Formula; Case; Theory; Remark; Result
TiN (100), bare; "reaction [C4H9S]* + WCl5 → Cl* + [C4H9S]WCl4 at a full inhibitor layer of butanethiol (bound by BuSH → C4H9S* + ½ H2; 5.6 per nm²), 1.78 nm² surface unit cell, gas-phase pressure of 10 Pa"; transition-state theory on r²SCAN+rVV10; "not checked against measurements; from a constrained structure, not a true saddle; in the adsorbed product the ligand only bridges to the surface; other bonds change too; the reference layer relaxed to a lower form; the top is only an upper limit; the top may be a constrained point on the way into the layer; with estimated vibrations"; common logarithm of the rate coefficient for the reverse process (per second) at 400 °C 0.0
clean (0001) facet of Ru; "reaction Cu(hfac)2 → Cu(hfac)* + hfac* (Cu(hfac)2 = bis(hexafluoroacetylacetonato)copper) at a full inhibitor layer of (dimethylamino)trimethylsilane (bound by SiMe3(NMe2) → SiC5H14N* + ½ H2; 1.9 per nm²), less one molecule per cell,, 1.57 nm² surface unit cell, gas-phase pressure of 10 Pa"; transition-state theory on r²SCAN+rVV10; "not checked against measurements; from a constrained structure, not a true saddle; with estimated vibrations"; "base-10 logarithm of the per-site net rate in s⁻¹ at 150 °C, assuming no competing reactions 4.1; base-10 logarithm of the per-site net rate in s⁻¹ at 250 °C, assuming no competing reactions 4.0; base-10 logarithm of the per-site net rate in s⁻¹ at 350 °C, assuming no competing reactions 4.0"
(101) surface of α-cristobalite SiO2 with 4.9 single Si-OH groups per nm²; "reaction O-H* + Ru(tmm)(CO)3 → O-Ru(CO)3(tmm·H)* (Ru(tmm)(CO)3 = tricarbonyl(trimethylenemethane)ruthenium) at a full inhibitor layer of (dimethylamino)trimethylsilane (bound by SiMe3(NMe2) + H* → SiC3H9* + C2H7N; 2.5 per nm²), less one molecule per cell,, 1.63 nm² supercell"; r²SCAN+rVV10; -; "dTS(H–C), reacting atoms 1.79 Å; dTS(Ru–O), reacting atoms 2.72 Å; dTS(O–H), reacting atoms 1.00 Å; dTS(Ru–C), reacting atoms 3.13 Å"
a-HfO2 with 6.7 F/nm²; "reaction [C4H9S]* + MoO2Cl2 → Cl* + [C4H9S]MoO2Cl at a full inhibitor layer of butanethiol (bound by BuSH + F* → C4H9S* + HF; 4.2 per nm²), less one molecule per cell,, 1.19 nm² supercell"; HSE06-D3(BJ)//r²SCAN+rVV10; "not checked against measurements; one patch of a glass that a learned potential made; other bonds change too; the slab has a lower form"; "energy change of reaction from isolated reactants to adsorbed products -1.01 eV; overall reaction energy, separated reactants to separated products 0.38 eV"
clean (111) facet of Cu; "bis(ethylcyclopentadienyl)ruthenium adsorbed on a full inhibitor layer of butylsilane (bound by SiH3(nBu) → SiC4H11* + ½ H2; 6.1 per nm²), less one molecule per cell,, 1.48 nm² surface unit cell, gas-phase pressure of 10 Pa"; transition-state theory on r²SCAN+rVV10; "not checked against measurements; with estimated vibrations"; log10(equilibrium coverage) of the molecularly adsorbed species at 250 °C, as a fraction of sites and with reactions neglected -7.0
bare W(110); "reaction SiH2I2 → SiH2I* + I* at a full inhibitor layer of butanethiol (bound by BuSH → C4H9S* + ½ H2; 6.1 per nm²), less one molecule per cell,, 1.48 nm² cell, gas at 10 Pa"; transition-state theory on r²SCAN+rVV10; "not checked against measurements; a product has no bond to the surface, and might desorb; from a constrained structure, not a true saddle; other bonds change too; the inhibitors move aside, over an unknown barrier; the reference layer relaxed to a lower form; the top may be a constrained point on the way into the layer; with estimated vibrations"; "base-10 logarithm of the per-site net rate in s⁻¹ at 250 °C, assuming no competing reactions -2.0; base-10 logarithm of the per-site net rate in s⁻¹ at 400 °C, assuming no competing reactions -1.7; base-10 logarithm of the per-site net rate in s⁻¹ at 550 °C, assuming no competing reactions -1.5"
native oxide of tungsten, modeled as amorphous WO3 with 4.1 OH per nm²; "reaction [C2H3O2]* + MoCl5 → Cl* + [C2H3O2]MoCl4 at a full inhibitor layer of acetic acid (bound by AcOH + OH* → C2H3O2* + H2O; 3.4 per nm²), less one molecule per cell,, 1.46 nm² surface unit cell, gas-phase pressure of 10 Pa"; transition-state theory on optB88-vdW//r²SCAN+rVV10; "not checked against measurements; from a constrained structure, not a true saddle; one patch of a glass that a learned potential made; with estimated vibrations"; "Arrhenius activation energy for reaction from the adsorbed state (400 °C) 1.29 eV; decadic logarithm of the rate coefficient in s⁻¹ for reaction out of the adsorbed state at 400 °C 3.5; common logarithm of the rate coefficient for the reverse process (per second) at 400 °C 6.2; log10 γ (γ = reaction probability per collision) at 400 °C -5.9"